DFT results

Q: What does transition-state theory on optB88-vdW//r2SCAN+rVV10 (no better than guessing on published processes) give for the initial uptake of tetrakis(dimethylamido)molybdenum with no inhibitor on Mo(110) (clean) vs. a-HfO2 (6.7 OH nm⁻²) (10 Pa precursor partial pressure) (remark: r2SCAN+rVV10 missed its lab check on sticking probabilities; first steps on ideal surfaces, not a film's selectivity; one patch of a glass that a learned potential made; this approach missed its lab check on selectivity; uptake on Mo(110) may be too high)?
A: The log10 of the uptake rate on Mo(110) over that on HfO2 (150 °C) is 0.0, the log10 of the uptake rate on Mo(110) over that on HfO2 (250 °C) is 0.1 and the log10 of the uptake rate on Mo(110) over that on HfO2 (350 °C) is 1.0.